Simulation summary

Compound; Method; Remark; Eth (thermochemical, 0 K) [eV]
Ag⁺ + OH⁻ ion-pair channel in electron collisions with gas-phase Ag(OH); ωB97M-V//ωB97X-D3(BJ); not checked against measurements; 8.01